Formula & Symmetry & Functional & Shear modulus G [GPa] & Young's modulus E [GPa] \\
\hline
zinc manganese oxide (ZnMnO$_3$) & R3c & DFT (r2SCAN) & 111 & 286 \\